low-cristobalite SiO<sub>2</sub>(101) carrying 4.9 single (Q³) SiOH groups per 100 Å², reaction Ge-O-H* + TiCl4 → Ge-O-TiCl3* + HCl (next cycle's ligand exchange; following O-H* + GeCl4 → O-GeCl3* + HCl and then O-GeCl3* + H2O → O-GeCl2(OH)* + HCl and then O-GeCl2(OH)* + H2O → O-GeCl(OH)2* + HCl and then O-GeCl(OH)2* + H2O → O-Ge(OH)3* + HCl; the grafted Ge is bonded to one O of the surface), computational cell spanning 1.63 nm^2
functional: r2SCAN+rVV10
position of the slab's highest filled level on the vacuum scale following the reaction and release of any volatile product: -8.24 eV
E<sub>LUMO</sub> − E<sub>vac</sub> of the slab after reaction, with any gaseous byproduct removed: -4.39 eV
Δμ<sub>z</sub> per cell (z outward, surface after the step minus surface before, any gaseous product removed): -0.20 e Å

Ge(110), with one F on each top Ge atom, etch step (*Ge)GeF3 + HF(g) → *GeH + GeF4(g) (HF breaking the last Ge-Ge back bond; once the site has reacted with 2 F2), 1.36 nm² cell
functional: r2SCAN+rVV10
remark: its k-points omit Γ, so the gap may be too wide
highest occupied level of the slab relative to the vacuum level before reaction: -7.70 eV
pre-reaction lowest unoccupied energy level of the slab with respect to vacuum: -5.70 eV

β-Si<sub>3</sub>N<sub>4</sub>(0001) surface with 6.0 NH<sub>2</sub>/nm² and 6.0 NH/nm², reaction B-N-H* + Ti(NMe2)4 → B-N-Ti(NMe2)3* + HNMe2 (next cycle's ligand exchange; following N-H* + BCl3 → N-BCl2* + HCl and then N-BCl2* + NH3 → N-BCl(NH2)* + HCl and then N-BCl(NH2)* + NH3 → N-B(NH2)2* + HCl; the grafted B is bonded to one NH of the surface), computational cell spanning 1.50 nm^2
functional: r2SCAN+rVV10
highest occupied level of the slab relative to the vacuum level before the reaction: -4.29 eV
lowest unoccupied energy level of the starting slab with respect to vacuum: -0.57 eV
position of the slab's highest filled level on the vacuum scale following the reaction and release of any volatile product: -4.30 eV
E<sub>LUMO</sub> − E<sub>vac</sub> of the slab after reaction, with any gaseous byproduct removed: -1.19 eV

H-covered Si<sub>0.5</sub>Ge<sub>0.5</sub>(100) surface (2×1, 1 H on each dimer atom), etch step (*GeH)(*Si)2Si(OH) + H2O(g) + H2O(g) → (*GeH)(*Si)Si(OH)2 + *SiH + H2O(g) (H2O breaking the Si-Si back bond, with a second H2O as the proton's relay), reacting Si initially bonded to O (1.66 Å), Si (2.35 Å), Si (2.36 Å) and Ge (2.47 Å), breaking the 2.36 Å bond, cell area 1.22 nm²
functional: r2SCAN+rVV10
remark: its k-points omit Γ, so the gap may be too wide; one random arrangement of the alloy
highest occupied level of the slab relative to the vacuum level before reaction: -4.98 eV
pre-reaction lowest unoccupied energy level of the slab with respect to vacuum: -3.36 eV
highest occupied eigenvalue of the reacted slab, referenced to the vacuum level, with no gas-phase products present: -4.95 eV

clean (-111) face of m-HfO<sub>2</sub>, reaction SiH4 → SiH3* + H* (dissociative adsorption), computational cell spanning 1.31 nm^2
functional: r2SCAN+rVV10
highest occupied level of the slab relative to the vacuum level before the reaction: -6.86 eV
lowest unoccupied energy level of the starting slab with respect to vacuum: -2.34 eV
outward dipole moment of the cell at the transition state relative to the unreacted surface: -0.16 e Å

(11-20) surface of AlN, otherwise clean, reaction H2O(g) + Cl* → OH* + HCl(g) (exchange with a surface group; the molecule's H atom bonds to the surface group's Cl atom, and the rest of the molecule stays on the surface) at a surface Al atom, hydrogen attached to an adjacent nitrogen atom, in-plane cell area 1.07 nm²
functional: r2SCAN+rVV10
remark: its k-points omit Γ, so the gap may be too wide
highest occupied level of the slab relative to the vacuum level before the reaction: -6.22 eV
lowest unoccupied energy level of the starting slab with respect to vacuum: -2.64 eV
position of the slab's highest filled level on the vacuum scale following the reaction and release of any volatile product: -6.07 eV
E<sub>LUMO</sub> − E<sub>vac</sub> of the slab after reaction, with any gaseous byproduct removed: -2.49 eV